gaseous SiMe(OMe)2, name: dimethoxo(methyl)silicon by CCSD(T)//ωB97X-D3(BJ) (remark: not checked against measurements) -> first vertical ionization energy 7.39 eV, adiabatic ionization energy 5.92 eV, EA (vertical) 0.50 eV, EA (adiabatic) 1.18 eV, vertical detachment energy (VDE) of the anion 1.92 eV
gas-phase dissociative ionization e⁻ + nBu → nPr⁺ (rearranged) + CH2 + 2 e⁻, parent molecule: butyl radical by CCSD(T)//ωB97X-D3(BJ) (remark: not checked against measurements) -> reaction threshold energy from thermochemistry at 0 K 11.44 eV
bare (100) face of TiN, tetrakis(dimethylamido)zirconium adsorbed on a full inhibitor layer of butanethiol (bound by BuSH → C4H9S* + ½ H2; 5.6 per nm²), less one molecule per cell,, 1.78 nm² surface unit cell by r2SCAN+rVV10 (remark: not checked against measurements; its electronic state is in doubt; the reference layer relaxed to a lower form) -> ΔE_ads for the molecularly adsorbed state (negative = stable) -0.63 eV
reaction Mo(CO)2(PF3)(g) + e⁻ → Mo(CO)(PF3)⁻(g) + CO⁺(g) + e⁻ by r2SCAN-D4//ωB97X-D3(BJ) (remark: not checked against measurements) -> reaction threshold energy from thermochemistry at 0 K 15.13 eV
hydroxylated MgO(111) surface with 13.1 bridging OH groups per nm², O atom (bonded to O and 3 Mg of the surface) of reacted atomic O (turned into HO2 (with OH from the slab, on Mg)), coverage = 1.09/nm2 by HSE06 ΔSCF on r2SCAN+rVV10 geometries (remark: not checked against measurements; other products may be lower; less sure, as electrons probably drifted into a level that the hole pulls down) -> O 1s XPS peak shift in binding energy, referenced to O with 2 bonded H neighbours in H2O vapour -4.94 eV
Ru(0001) with one hcp-bound O atom per four top-layer Ru atoms (2×2 periodicity), C atom (in C2H5Zn; bonded to 3 H and C) of the adsorbed product of the step ZnEt2 → ZnEt* + Et*, coverage = 0.99/nm2 by r2SCAN+rVV10 (remark: the product may have lower forms) -> d_min(C–H) 1.09 Å, maximum bond distance r_max(C–H) 1.10 Å, bonded C–C distance 1.53 Å, perpendicular height above the outermost heavy atom of the adsorbate-free substrate 3.1 Å
gas-phase reaction SiMe2(NH2)2 → SiMe2(NH2) + NH2 by a collision-limit estimate on r2SCAN-D4//PBE0-D3(BJ) (remark: not checked against measurements) -> log10(k∞,max/s⁻¹) at 200 °C -28.6, log10(k∞,max/s⁻¹) at 300 °C -20.4, log10(k∞,max/s⁻¹) at 400 °C -14.6
interstitial Cu atom in porous organosilicate glass (SiCOH) with two methyls per three Si atoms, net charge +1, mean of the cells by r2SCAN+rVV10 on r2SCAN geometries (remark: not checked against measurements; the glass is a bond-switching model) -> migration energy barrier to a distance of 10 Å, referenced to the lowest site 0.90 eV
amorphous gallium zinc oxide (5:1 Ga:Zn) with one O replaced by N, O site, pre-defect bonds to Ga of 1.83/1.86/1.93 Å, EF = EC, vs. ½N2 and ½O2 by DD-PBE0 (remark: a learned potential made the glass; not checked against measurements, and a related check on crystals missed; a single hole may be bound too weakly; one site in one model) -> formation energy of the defect in the 0 charge state 4.34 eV
low-k organosilicate glass (SiCOH) with a 1:1 CH3:Si ratio (Si22C22O33H66 supercell), one NH3 molecule, at rest in the lowest-energy site of one cell, centered 2.37 Å from the nearest atom of the pristine glass, shortest contact H–O 2.27 Å by r2SCAN+rVV10 (remark: the glass is a bond-switching model) -> highest harmonic frequency of the guest (host atoms fixed) 3550 cm⁻¹, harmonic vibrational frequency of the guest's 2nd highest mode with the glass atoms frozen 3530 cm⁻¹, 3rd highest harmonic frequency of the guest (host atoms fixed) 3430 cm⁻¹, harmonic wavenumber ν̃ of the 4th highest guest mode in a rigid glass matrix 1660 cm⁻¹, harmonic wavenumber ν̃ of the 5th highest guest mode in a rigid glass matrix 1630 cm⁻¹, harmonic wavenumber ν̃ of the 6th highest guest mode in a rigid glass matrix 1090 cm⁻¹
gas-phase dissociative electron attachment e⁻ + HfCl4(NMe3) → HfCl4⁻ + NMe3 by PBE0-D3(BJ)//ωB97X-D3(BJ) (remark: not checked against measurements) -> reaction threshold energy from thermochemistry at 0 K -0.10 eV
Mo6/Mo(110), unreacted adsorbed state by RPBE (remark: the same calculation in r2SCAN+rVV10 missed its lab check) -> energy of the heaped or upright form less the flat-lying form 1.80 eV